Computed values

Hf3ZrAl2 in Fmm2 by DFT (r2SCAN) -> nearest neighbours (Al–Al) 2.64 Å, nearest neighbours (Hf–Al) 2.90 Å, nearest neighbours (Hf–Zr) 2.90 Å